Calculated properties

crystal  space group  functional  mean distance from the Ge site to its first shell of neighbours [Å]
monoclinic Ge2H8NO2P  P2_1/c  HSE06+D3  1.525
monoclinic Ca3MgGe6  Pm  r2SCAN  2.534